Computed values

Task: estimate the rev-vdW-DF2//r2SCAN+rVV10 result for the etch step (*Si)3SiH + H2O(g) → (*Si)2SiH(OH) + *SiH (H2O breaking the Si-Si back bond) on Si(111) covered by 1 ML H (one per top Si atom) (periodic surface cell, 1.15 nm² in area) (remark: r2SCAN+rVV10 missed its lab check on barriers).
Answer: activation barrier relative to the adsorbed state 1.73 eV, energy of the transition state relative to the isolated reactants 1.63 eV, reverse activation energy 1.49 eV and overall barrier (largest rise from any state to a later one) 1.73 eV